Hg$_{2}$Zn$_{3}$Se$_{2}$STe$_{2}$ (space group Cm) by vdW-DF2 -> average volume per atom 30.4 A^3/atom
CaPbMo2O8 (space group I-4) by mBEEF -> average volume per atom 14.4 A^3/atom
TiFeP (space group P-62m) by MACE-MPA-0 (machine-learned potential) -> heat of formation -1.05 eV per atom
Tl$_{2}$SeI$_{4}$ (space group I4/mmm), (101) face, 5.9 Å thin film by TASK -> calculated min. direct gap 2.170 eV
Fe$_{3}$B (space group Pnma) by HSE06 -> net magnetization 1.90 Bohr magnetons per atom
Ni$_{7}$SiAl$_{8}$ (space group Cmmm), middle one of the dopant pairs by PET-OMAD-S (machine-learned potential) -> E$_{int}$ of the pair (< 0 for attraction) 0.286 eV
L12 TaIr$_{3}$ (space group Pm-3m), indium atom occupying an iridium lattice site (In$_\text{Ir}$), 1 in every 24 substituted by PBEsol -> substitutional energy 1.87 eV
Ti$_{6}$CuAl (space group P-6m2), neutral aluminum antisite on the titanium site (Al$_\text{Ti}$) (site 1 of 2), simulation box of 24 atoms by r2SCAN -> D(E) averaged from about 0.4 eV below to about 0.4 eV above E$_{F}$ 1.186 states/eV per atom
Y3O (space group P6322), neutral O interstitial, 24-atom cell, Y-rich by HSE06 (remark: doubtful: it includes the strain energy of another functional's geometry) -> E$_{f}$ -0.18 eV
Cd$_{2}$ZnSe$_{3}$ (space group P3m1), (11-20) face, 4.2 Å thin film by r2SCAN -> EA 3.60 eV
MnAu$_{4}$Al$_{2}$ (space group I4/mmm), neutral manganese self-interstitial (Mn$_\text{i}$), simulation box of 28 atoms by PBEsol+DMFT -> highest long-lived on-site d-electron moment in the paramagnetic (PM) phase 3.739 μ_B, highest instantaneous on-site magnetic moment of the d electrons 3.832 μ_B
CoSe (space group P-3m1), neutral hydrogen interstitial defect (H$_\text{i}$), 36-atom cell, Co-rich growth conditions by PET-OMat-S (machine-learned potential) (remark: doubtful: it includes the strain energy of another functional's geometry) -> E$_{f}$ 0.59 eV